{"compound": "reaction Al(dmap)* → Al* + dmap* on Al/Ni-terminated NiAl(110)", "system": "dmap: 1-dimethylamino-2-propoxide", "method": "harmonic transition-state theory on optB88-vdW//rev-vdW-DF2", "remark": "the same calculation in rev-vdW-DF2 missed its lab check on barriers; DFT didn't follow the whole path", "log10 k_fwd (s⁻¹) at 200 °C": -5.3, "log10 k_fwd (s⁻¹) at 300 °C": -2.2, "log10 k_fwd (s⁻¹) at 400 °C": -0.1, "log10(k_rev/s⁻¹) at 300 °C, per site at unit coverages": 8.2}
{"compound": "reaction Ru(dmpd)2* → Ru(CH3C(CH)CHC(CH2)CH3)(dmpd)* + H* on Ru(0001) precovered with 3.8 NH per nm²", "system": "1.59 nm² cell, dmpd: 2,4-dimethylpentadienyl", "method": "harmonic transition-state theory on r2SCAN+rVV10//rev-vdW-DF2", "remark": "the same calculation in rev-vdW-DF2 missed its lab check on clean surfaces' barriers; the barrier may be too low, as DFT didn't follow the whole path; may be too fast, as any rise to the separated fragments isn't counted", "log10 k_fwd (s⁻¹) at 200 °C": 13.0, "log10 k_fwd (s⁻¹) at 300 °C": 13.0, "log10 k_fwd (s⁻¹) at 400 °C": 13.0}
{"compound": "reaction RhO(chd)* → Rh(chd)* + O* on Rh(211)", "system": "chd: 1,3-cyclohexadiene", "method": "harmonic transition-state theory on rev-vdW-DF2", "remark": "this method missed its lab check on barriers", "log10 k_fwd (s⁻¹) at 200 °C": 11.4, "log10 k_fwd (s⁻¹) at 300 °C": 11.6, "log10 k_fwd (s⁻¹) at 400 °C": 11.7, "log10(k_rev/s⁻¹) at 300 °C, per site at unit coverages": 8.2}
{"compound": "*C2H4 → *CH2CH + *H over W(110)", "method": "harmonic transition-state theory on RPBE//rev-vdW-DF2", "log10 k_fwd (s⁻¹) at 200 °C": 10.6, "log10 k_fwd (s⁻¹) at 300 °C": 11.1, "log10 k_fwd (s⁻¹) at 400 °C": 11.4, "log10(k_rev/s⁻¹) at 300 °C, per site at unit coverages": 4.8, "log₁₀ of the surface reaction probability per collision from the gas phase at 300 °C": 0.0}
{"compound": "hydrogen transfer from CH3C* to the Sc/Si-terminated ScSi(010) surface (c < a < b axis convention) to give CH2C* and H*", "method": "harmonic transition-state theory on RPBE//rev-vdW-DF2", "log10 k_fwd (s⁻¹) at 200 °C": 5.7, "log10 k_fwd (s⁻¹) at 300 °C": 7.0, "log10 k_fwd (s⁻¹) at 400 °C": 8.0, "log10(k_rev/s⁻¹) at 300 °C, per site at unit coverages": 5.9}
{"compound": "*IrO2 → *IrO + *O over Ir(111)", "method": "harmonic transition-state theory on r2SCAN+rVV10//rev-vdW-DF2", "remark": "the same calculation in rev-vdW-DF2 missed its lab check on barriers", "log10 k_fwd (s⁻¹) at 200 °C": 5.6, "log10 k_fwd (s⁻¹) at 300 °C": 6.8, "log10 k_fwd (s⁻¹) at 400 °C": 7.7, "log10(k_rev/s⁻¹) at 300 °C, per site at unit coverages": 3.0}
{"compound": "the reaction Mo(HI)(NH)I3* → Mo(NH)I3* + HI* on Mo/N-terminated β-Mo2N(001)", "method": "harmonic transition-state theory on rev-vdW-DF2", "remark": "this method missed its lab check on barriers; the program warned about an electronic state; only an estimate, as no saddle converged", "log10 k_fwd (s⁻¹) at 200 °C": 10.4, "log10 k_fwd (s⁻¹) at 300 °C": 10.7, "log10 k_fwd (s⁻¹) at 400 °C": 10.9, "log10(k_rev/s⁻¹) at 300 °C, per site at unit coverages": 6.7}
{"compound": "surface decomposition of CH2NCH* to CHNCH* + H* on the Si termination of CoSi2(111)", "method": "harmonic transition-state theory on rev-vdW-DF2", "remark": "this method missed its lab check on barriers", "log10 k_fwd (s⁻¹) at 200 °C": 9.3, "log10 k_fwd (s⁻¹) at 300 °C": 10.0, "log10 k_fwd (s⁻¹) at 400 °C": 10.6, "log10(k_rev/s⁻¹) at 300 °C, per site at unit coverages": 9.5}
{"compound": "AlH(N(CH3)2)* → AlH* + N(CH3)2* on the Al-terminated RuAl(100) surface", "method": "harmonic transition-state theory on RPBE//rev-vdW-DF2", "log10 k_fwd (s⁻¹) at 200 °C": 3.5, "log10 k_fwd (s⁻¹) at 300 °C": 5.4, "log10 k_fwd (s⁻¹) at 400 °C": 6.7, "log10(k_rev/s⁻¹) at 300 °C, per site at unit coverages": 9.4}
{"compound": "Rh(CO)* dissociation to Rh* + CO* over Al/Rh-terminated RhAl(110)", "method": "harmonic transition-state theory on rev-vdW-DF2", "remark": "this method missed its lab check on barriers", "log10 k_fwd (s⁻¹) at 200 °C": 8.1, "log10 k_fwd (s⁻¹) at 300 °C": 8.8, "log10 k_fwd (s⁻¹) at 400 °C": 9.4, "log10(k_rev/s⁻¹) at 300 °C, per site at unit coverages": 10.4}
{"compound": "Ti(NH)F(a) → TiF(a) + NH(a), TiN(100), N/Ti termination", "method": "harmonic transition-state theory on r2SCAN+rVV10//rev-vdW-DF2", "remark": "the same calculation in rev-vdW-DF2 missed its lab check on barriers", "log10 k_fwd (s⁻¹) at 200 °C": -18.0, "log10 k_fwd (s⁻¹) at 300 °C": -12.6, "log10 k_fwd (s⁻¹) at 400 °C": -8.8, "log10(k_rev/s⁻¹) at 300 °C, per site at unit coverages": 8.9}
{"compound": "CH3CC* + O* → CH2CC* + OH* step on the (110) surface of Mo", "method": "harmonic transition-state theory on RPBE//rev-vdW-DF2", "200 °C forward rate constant per site at unit coverages, log10(k/s⁻¹)": -5.9, "300 °C forward rate constant per site at unit coverages, log10(k/s⁻¹)": -2.6, "400 °C forward rate constant per site at unit coverages, log10(k/s⁻¹)": -0.4, "log10(k_rev/s⁻¹) at 300 °C, per site at unit coverages": 9.2}
{"compound": "reaction SiH3SiHSiH3* → SiH3SiH* + SiH3* on Mo/Si-terminated tetragonal MoSi2(110)", "method": "harmonic transition-state theory on rev-vdW-DF2", "remark": "this method missed its lab check on barriers; an adsorbate has partly split", "log10 k_fwd (s⁻¹) at 200 °C": 8.4, "log10 k_fwd (s⁻¹) at 300 °C": 9.2, "log10 k_fwd (s⁻¹) at 400 °C": 9.8}
{"compound": "the reaction CH3CHC* → CH2CHC* + H* on Si-terminated IrSi(011) (axes b < a < c)", "method": "harmonic transition-state theory on r2SCAN+rVV10//rev-vdW-DF2", "remark": "the same calculation in rev-vdW-DF2 missed its lab check on barriers", "log10 k_fwd (s⁻¹) at 200 °C": 3.0, "log10 k_fwd (s⁻¹) at 300 °C": 4.7, "log10 k_fwd (s⁻¹) at 400 °C": 5.9, "log10(k_rev/s⁻¹) at 300 °C, per site at unit coverages": 2.7}
{"compound": "surface decomposition of SiCl3CH3* to SiCl2CH3* + Cl* on the Si termination of Mo3Si(110)", "method": "harmonic transition-state theory on RPBE//rev-vdW-DF2", "remark": "the reactant is unbound in this method, so this means little", "log10 k_fwd (s⁻¹) at 200 °C": 4.4, "log10 k_fwd (s⁻¹) at 300 °C": 5.7, "log10 k_fwd (s⁻¹) at 400 °C": 6.6}
{"compound": "Br ligand loss on Al/Sc-terminated Al3Sc(111) (Al(CH3CH(CH2)CH3)Br2* → Al(CH3CH(CH2)CH3)Br* + Br*)", "method": "harmonic transition-state theory on optB88-vdW//rev-vdW-DF2", "remark": "the same calculation in rev-vdW-DF2 missed its lab check on barriers", "log10 k_fwd (s⁻¹) at 200 °C": 11.5, "log10 k_fwd (s⁻¹) at 300 °C": 11.6, "log10 k_fwd (s⁻¹) at 400 °C": 11.7, "log10(k_rev/s⁻¹) at 300 °C, per site at unit coverages": 10.3, "log₁₀ of the surface reaction probability per collision from the gas phase at 300 °C": 0.0}
{"compound": "elementary step CH3NHCH2* → CH3NHCH* + H* at the Al/Co-terminated (110) surface of CoAl", "method": "harmonic transition-state theory on RPBE//rev-vdW-DF2", "log10 k_fwd (s⁻¹) at 200 °C": 11.3, "log10 k_fwd (s⁻¹) at 300 °C": 11.6, "log10 k_fwd (s⁻¹) at 400 °C": 11.9, "log10(k_rev/s⁻¹) at 300 °C, per site at unit coverages": 8.0}
{"compound": "surface decomposition of SiF3N(CH3)2* to SiF2N(CH3)2* + F* on the Si termination of NbSi2(10-12)", "method": "harmonic transition-state theory on optB88-vdW//rev-vdW-DF2", "remark": "the same calculation in rev-vdW-DF2 missed its lab check on barriers; the saddle has no imaginary mode on a rigid slab; the surface itself rearranges; DFT didn't follow the whole path", "log10 k_fwd (s⁻¹) at 200 °C": 5.8, "log10 k_fwd (s⁻¹) at 300 °C": 6.8, "log10 k_fwd (s⁻¹) at 400 °C": 7.4, "log10(k_rev/s⁻¹) at 300 °C, per site at unit coverages": 1.5, "log₁₀ of the surface reaction probability per collision from the gas phase at 300 °C": -5.3}
{"compound": "dissociation step CHC(ad) → CH(ad) + C(ad) on δ-Ni2Si(100) with nickel termination (unit cell with b < a < c)", "method": "harmonic transition-state theory on rev-vdW-DF2", "remark": "this method missed its lab check on barriers", "log10 k_fwd (s⁻¹) at 200 °C": -6.7, "log10 k_fwd (s⁻¹) at 300 °C": -3.3, "log10 k_fwd (s⁻¹) at 400 °C": -1.0, "log10(k_rev/s⁻¹) at 300 °C, per site at unit coverages": 4.5}
{"compound": "*CH3CH(CH3)OH → *CH3CH(CH2)OH + *H over Ni(111)", "method": "harmonic transition-state theory on optB88-vdW//rev-vdW-DF2", "remark": "the same calculation in rev-vdW-DF2 missed its lab check on barriers", "log10 k_fwd (s⁻¹) at 200 °C": 3.8, "log10 k_fwd (s⁻¹) at 300 °C": 5.2, "log10 k_fwd (s⁻¹) at 400 °C": 6.3, "log10(k_rev/s⁻¹) at 300 °C, per site at unit coverages": 7.0, "log₁₀ of the surface reaction probability per collision from the gas phase at 300 °C": -4.7}
{"compound": "reaction Al(CH3)(Cp)* → Al(CH3)* + (Cp)* on Al-terminated Al3Ti(110)", "method": "harmonic transition-state theory on r2SCAN+rVV10//rev-vdW-DF2", "remark": "the same calculation in rev-vdW-DF2 missed its lab check on barriers", "log10 k_fwd (s⁻¹) at 200 °C": 10.3, "log10 k_fwd (s⁻¹) at 300 °C": 10.7, "log10 k_fwd (s⁻¹) at 400 °C": 11.1, "log10(k_rev/s⁻¹) at 300 °C, per site at unit coverages": 9.0}
{"compound": "surface step SiHOC(CH3)(CHC(CH3)(O))* → SiOC(CH3)(CHC(CH3)(O))* + H* on the Co/Si-terminated CoSi(100) surface", "method": "harmonic transition-state theory on RPBE//rev-vdW-DF2", "log10 k_fwd (s⁻¹) at 200 °C": 9.8, "log10 k_fwd (s⁻¹) at 300 °C": 10.5, "log10 k_fwd (s⁻¹) at 400 °C": 10.9, "log10(k_rev/s⁻¹) at 300 °C, per site at unit coverages": 11.5}
{"compound": "CH3N(CH2)CH2C(CH2)O* + O* → CH2N(CH2)CH2C(CH2)O* + OH* step on the (111) surface of Cu", "method": "harmonic transition-state theory on RPBE//rev-vdW-DF2", "200 °C forward rate constant per site at unit coverages, log10(k/s⁻¹)": 10.7, "300 °C forward rate constant per site at unit coverages, log10(k/s⁻¹)": 11.3, "400 °C forward rate constant per site at unit coverages, log10(k/s⁻¹)": 11.7, "log10(k_rev/s⁻¹) at 300 °C, per site at unit coverages": 9.6}
{"compound": "the reaction SiClI2* → SiClI* + I* on Si/Ti-terminated C54-TiSi2(131) (axes a < b < c)", "method": "harmonic transition-state theory on r2SCAN+rVV10//rev-vdW-DF2", "remark": "the same calculation in rev-vdW-DF2 missed its lab check on barriers", "log10 k_fwd (s⁻¹) at 200 °C": 12.0, "log10 k_fwd (s⁻¹) at 300 °C": 12.1, "log10 k_fwd (s⁻¹) at 400 °C": 12.1, "log10(k_rev/s⁻¹) at 300 °C, per site at unit coverages": 0.8}